First-principles data

HSEsol predicts that FeGa2 in No. 225 (remark: not the ground state; doubtful) has a K0 of 139 GPa.

DFT-PBEsol gives SrCaO2 in R-3m a K0 of 103 GPa.